When an indium-on-tungsten substitution in W2C [P-31m] (chemical potentials bounded by the elemental phases or spontaneous vacancy formation, competing compounds not considered) is calculated with optB86b-vdW on r²SCAN geometries (remark: not checked against measurements), the defect formation energy of dissolved In, W-rich chemical potentials, bulk In reference is 2.82 eV and the defect formation energy of dissolved In, C-rich chemical potentials, bulk In reference is 2.74 eV.
When a near-interface V_Si at the polar faces of 4H-SiC under nitrided SiO2 (0.6 Å into the 4H-SiC from interface 1, the Si face, (0001), of 4H-SiC against nitrided SiO2, at a site bonded to 3 C + 1 N) is calculated with HSE06 (remark: one site in one model; a broken-symmetry spin state; this method missed its lab check), the U_eff (q = -2) is 0.93 eV.
When an unsupported (11-20) film with a thickness of 1.43 nm, made of Cu2Al3 [P-3m1] (7-layer slab) is calculated with r2SCAN, the Fermi-level DOS per atom is 0.239 states/(eV atom).
When an O atom (bonded to 2 In and 2 Zn; 3.98 Å from the defect) at interstitial H (charge +1; as a hydroxyl; nearest metals Ga at 2.4 Å, Zn at 2.5 Å, Ga at 2.7 Å, Zn at 2.8 Å and In at 2.9 Å) in amorphous In-Ga-Zn-O (In:Ga:Zn = 1:1:2) is calculated with r2SCAN (remark: not checked against measurements; a learned potential made the glass; without the cell's charged background, about 0.2 eV higher per unit of positive charge; with the core hole its sign may differ), the O 1s binding energy shift in the initial-state approximation, relative to the O mean in the pristine film is -0.02 eV and the O 1s binding energy shift without final-state effects, relative to the same atom in the absence of the defect is 0.16 eV.
When the reaction Rh(Cp)* → Rh(cyclo[CCHCHCHCH])* + H* on Si-terminated MnP-type RhSi(011) (axes b < a < c) precovered with 15.2 Si per nm² (in-plane cell area 1.58 nm²) is calculated with harmonic transition-state theory on r²SCAN+rVV10//rev-vdW-DF2 (remark: the same calculation in rev-vdW-DF2 missed its lab check on clean surfaces' barriers; the surface itself rearranges), the log10 k_fwd (s⁻¹) at 200 °C is 0.2, the log10 k_fwd (s⁻¹) at 300 °C is 2.3 and the log10 k_fwd (s⁻¹) at 400 °C is 3.8.
We ran r2SCAN on an In atom (bonded to 6 O; 3.72 Å from the defect) at an O vacancy with one H 2.6 Å away (charge -1; as H on metal; the missing O was bonded to 4 In; the metals nearest to the vacant site are In at 1.8 Å, In at 2.1 Å, In at 2.3 Å, In at 3.0 Å and In at 3.9 Å) in In2O3 in the amorphous state (remark: such values missed their lab check, which had only other elements; a learned potential made the glass; it may ionize in a larger cell; metals trap two of the electrons, and in HSE06 such forms are almost never as stable as charge +1) and found that its ¹¹⁵In C_Q is 203 MHz and its EFG asymmetry parameter η is 0.55.
When a surface W atom (bonded to 10 W, and to Cl and In of the adsorbate; 0.1 Å above the adsorbate-free surface's top heavy atom) beside reacted InCl3 (split into In (on W) and 3 × Cl (on W)) on clean (110) surface of tungsten (adsorbate coverage of 0.88 per nm²) is calculated with r²SCAN+rVV10 (remark: other products may be lower), the minimum W–W bond length is 2.68 Å, the longest W-W bond distance is 3.21 Å, the interatomic distance of the W-Cl bond (substrate to adsorbate) is 2.50 Å and the interatomic distance of the W-In bond (substrate to adsorbate) is 3.21 Å.
We ran ωB97X-D3(BJ) on gaseous SiBr3F and found that its dipole moment is 0.64 D.
When PO* + * → O* + P* on Pt(111), with * a surface site is calculated with r²SCAN+rVV10//rev-vdW-DF2 (remark: not checked against measurements), the ΔE_rxn (species adsorbed separately) is 1.00 eV.
We ran harmonic transition-state theory on RPBE//rev-vdW-DF2 on the CH3–H bond-breaking step CH4* → CH3* + H* on Al-terminated D023-ZrAl3(110) and found that its log10 k_fwd (s⁻¹) at 200 °C is -4.1, its log10 k_fwd (s⁻¹) at 300 °C is -1.5, its log10 k_fwd (s⁻¹) at 400 °C is 0.3, its log10 of the reverse reaction rate per site in s⁻¹ at unit coverages and 300 °C is 2.3 and its base-10 logarithm of the reactive sticking coefficient at 300 °C is -14.4.
When a surface Cu atom (bonded to O, and to 2 C of the adsorbate; 0.4 Å below the adsorbate-free surface's top heavy atom) beside intact adsorbed Ru(EtCp)2 on pristine Cu2O (111) facet (adsorbate coverage of 0.81 per nm²) is calculated with r²SCAN on r²SCAN+rVV10 geometries (remark: another termination may be more stable; the surface is metastable, as it has a lower form), the Bader charge on Cu in the ground state is 0.54 e and the Q_Bader of Cu (final state, incl. core-hole charge) is 1.08 e.
When the decomposition of SiH2Cl2* to SiHCl2* + H* over silicon-terminated tetragonal WSi2(112) with preadsorbed fluorine (14.5 atoms/nm²) (in-plane cell area 1.24 nm²) is calculated with RPBE//rev-vdW-DF2 (remark: the surface itself rearranges; the layer rearranges into a lower form than its reference; the layer has a lower arrangement that the search missed; counts from the reactant's rearranged layer; may include a further rebuilding of the surface; the reactant is unbound in this method, so this means little), the activation energy from the adsorbed reactant is 1.99 eV.